First-principles data

Ca2B2O5 in P21/c, (10-3) surface, ending in O (out of CaBO4) over CaBO, CaBO3 (out of CaBO4) and CaBO4 | DFT-r2SCAN | filled surface-state level above Ev 0.29 eV | depth of empty surface states below the conduction band minimum 0.40 eV | directionally averaged tensile surface stress 0.3 N/m
YPS in Pnma, F on S's site, site 4c at 0.01 0.25 0.32, in the growth that favours it most | r2SCAN with HSE06 band edges | defect formation energy at mid-gap 0.73 eV